hexagonal PtTe2 (platinum ditelluride) (P63/mmc) by MACE-MPA-0 (machine-learned potential) (remark: doubtful: it includes the strain energy of another functional's geometry) → energy relative to the octahedral (1T) structure 293.5 meV/atom
2H-tantalum ditelluride by LDA (remark: doubtful: it includes the strain energy of another functional's geometry) → energy relative to the octahedral (1T) structure -9.39 meV/atom